Simulation summary

Q: What does TPSS give for HfPd$_{2}$Cu [P4/mmm] (remark: doubtful: it includes the strain energy of another functional's geometry)?
A: The formation energy is -0.56 eV/atom.

Task: estimate the PET-MAD-S 1.6 (machine-learned potential) result for Mg3Zn2CdSe3Te3 [Cm].
Answer: formation energy -1.00 eV/atom

Task: estimate the hybrid DFT (HSE06) result for rosiaite (lead metaantimonate).
Answer: formation energy -1.45 eV/atom

Task: estimate the hybrid DFT (HSE06) result for Cu$_{2}$SiSe$_{2}$S [Cmc2$_{1}$].
Answer: formation energy -0.46 eV/atom

Q: What does DFT (r2SCAN) give for LaRuSi$_{2}$ [Cmcm]?
A: The formation energy is -0.76 eV/atom.

Q: What does DFT (PBEsol) give for Pd$_{2}$Au$_{3}$AgIn$_{3}$ [P$\bar{6}$2m]?
A: The formation energy is -0.23 eV/atom.

Q: What does DFT (PBEsol) give for C10H8I2N2Ni [C2/c] (remark: doubtful: it includes the strain energy of another functional's geometry)?
A: The formation energy is -0.09 eV/atom.

Task: estimate the DFT (r2SCAN) result for HfRh$_{4}$Cu$_{2}$Si [P4/mmm].
Answer: formation energy -0.63 eV/atom

Q: What does DFT (r2SCAN) give for Nb$_{4}$Mo$_{2}$Si$_{3}$Ge [Immm]?
A: The formation energy is -0.53 eV/atom.

Q: What does vdW-DF-C09 give for La$_{2}$SeH$_{4}$ [R$\bar{3}$m]?
A: The formation energy is -1.14 eV/atom.

Task: estimate the PET-OMat-S (machine-learned potential) result for Fe$_{7}$Ni [Pmmm].
Answer: formation energy 0.01 eV/atom

Task: estimate the DFT (PBEsol) result for ZrTiSi$_{2}$ [Pmm2].
Answer: formation energy -0.60 eV/atom

Task: estimate the DFT (r2SCAN) result for V$_{5}$Ge [Cmmm].
Answer: formation energy -0.22 eV/atom

Task: estimate the hybrid DFT (HSE06) result for anti-ThCr2Si2-type La$_{2}$BiO$_{2}$ (remark: doubtful: it includes the strain energy of another functional's geometry).
Answer: formation energy -2.85 eV/atom

Q: What does DFT (PBEsol) give for Ga$_{7}$AlN$_{2}$Sb$_{6}$ [R3m]?
A: The formation energy is 0.08 eV/atom.

Task: estimate the MACE-MPA-0 (machine-learned potential) result for MnAgGa2 [P4/mmm].
Answer: formation energy -0.05 eV/atom

Task: estimate the DFT (PBEsol) result for WCu$_{12}$ [Im$\bar{3}$].
Answer: formation energy 0.29 eV/atom

Q: What does PET-OMat-S+D3(BJ) (machine-learned potential) give for C$_{10}$H$_{4}$Cl$_{2}$N$_{4}$S$_{4}$ [P2$_{1}$/c]?
A: The formation energy is 0.05 eV/atom.

Task: estimate the AM05 result for GST124 [I$\bar{4}$m2].
Answer: formation energy -0.01 eV/atom
As measured, GeSb2Te4 (layered tetradymite-like, R-3m) has a formation enthalpy of -79.14 kJ/mol (298 K, silver-saturated, extrapolated from 455-505 K, EMF of galvanic cells).

Task: estimate the AM05 result for Hg$_{3}$Mg$_{3}$SSe$_{5}$ [P3m1] (remark: doubtful: it includes the strain energy of another functional's geometry).
Answer: formation energy -0.68 eV/atom

Task: estimate the rev-vdW-DF2 result for In3GaTeSe3 [Pm] (Pm order with 33% unlike pairs).
Answer: formation energy -0.42 eV/atom

Task: estimate the DFT (PBEsol) result for Zr$_{2}$MgN [Cmcm].
Answer: formation energy -0.98 eV/atom

Task: estimate the BLYP result for AgPt$_{2}$CoAl$_{4}$ [Cmmm] (remark: doubtful: it includes the strain energy of another functional's geometry).
Answer: formation energy -0.56 eV/atom

Task: estimate the hybrid DFT (HSE06) result for MgY$_{2}$Ag [Amm2] (remark: doubtful: it includes the strain energy of another functional's geometry).
Answer: formation energy -0.13 eV/atom